DFT (r2SCAN) gives Sc2Rh6B [Fm-3m] a bulk modulus K of 214 GPa.